{"compound": "orthorhombic Sc2NbRu3", "space_group": "No. 65", "system": "recoil-free γ-ray resonance absorption by ruthenium-99", "method": "r²SCAN", "mean IS (vs. metallic Ru) [mm/s]": -0.05}
{"compound": "orthorhombic Ti6Ru5Ir", "space_group": "No. 71", "system": "recoil-free γ-ray resonance absorption by ruthenium-99", "method": "r²SCAN", "mean IS (vs. metallic Ru) [mm/s]": 0.01}
{"compound": "Ta2NbRu3", "space_group": "P4/mmm", "system": "99Ru Mössbauer spectrum", "method": "r²SCAN", "mean IS (vs. metallic Ru) [mm/s]": 0.00}
{"compound": "orthorhombic Sc6Ni2Ru", "space_group": "No. 71", "system": "recoil-free γ-ray resonance absorption by ruthenium-99", "method": "r²SCAN", "mean IS (vs. metallic Ru) [mm/s]": 0.05}
{"compound": "tetragonal Zr5NbRu4", "space_group": "No. 123", "system": "recoil-free γ-ray resonance absorption by ruthenium-99", "method": "r²SCAN", "mean IS (vs. metallic Ru) [mm/s]": -0.04}
{"compound": "hexagonal Mg4Ru2GeSi", "space_group": "No. 187", "system": "recoil-free γ-ray resonance absorption by ruthenium-99", "method": "r²SCAN", "mean IS (vs. metallic Ru) [mm/s]": -0.23}
{"compound": "tetragonal YSc2Ru3", "space_group": "No. 123", "system": "recoil-free γ-ray resonance absorption by ruthenium-99", "method": "r²SCAN", "mean IS (vs. metallic Ru) [mm/s]": -0.15}
{"compound": "hexagonal FeRu6P4", "space_group": "No. 187", "system": "recoil-free γ-ray resonance absorption by ruthenium-99", "method": "r²SCAN", "mean IS (vs. metallic Ru) [mm/s]": -0.43}
{"compound": "tetragonal Zr5TaRu4", "space_group": "No. 123", "system": "recoil-free γ-ray resonance absorption by ruthenium-99", "method": "r²SCAN", "mean IS (vs. metallic Ru) [mm/s]": -0.04}
{"compound": "HfRu4Al3", "space_group": "Pmmm", "system": "99Ru Mössbauer spectrum", "method": "r²SCAN", "mean IS (vs. metallic Ru) [mm/s]": -0.35}
{"compound": "rhombohedral Sr7Ru6O21", "space_group": "No. 146", "system": "recoil-free γ-ray resonance absorption by ruthenium-99", "method": "r²SCAN", "mean IS (vs. metallic Ru) [mm/s]": -0.09}
{"compound": "Sc2Ru5P3", "space_group": "Cmc21", "system": "99Ru Mössbauer spectrum", "method": "r²SCAN", "mean IS (vs. metallic Ru) [mm/s]": -0.38}